Calculated properties

[r²SCAN] substitutional nitrogen (N_O) with additional hydrogen near the a-Al₂O₃/a-InGaZnO₄ heterointerface, depth in a-InGaZnO₄ = 2.5 Å, relative to interface 1 (remark: one site in one model; a metastable level in HSE06; the glass itself may hold the carrier; the passivant doesn't stay bonded at the defect; its depth differs with its charge; the same calculation in HSE06 missed its lab check): transition level above valence band of amorphous InGaZnO4 (+3/+2) = 0.67 eV, transition level above valence band of amorphous InGaZnO4 (+2/+1) = 0.86 eV
[HSE06] a Ga vacancy with added 2 H near the interface of amorphous SiO2 on amorphous InGaZnO4, 2.6 Å into the amorphous InGaZnO4 from interface 1 (remark: one site in one model; a metastable level; includes a wider rearrangement of the stack; an unsure charge correction; this method missed its lab check): transition level above valence band of amorphous InGaZnO4 (+4/+3) = 1.39 eV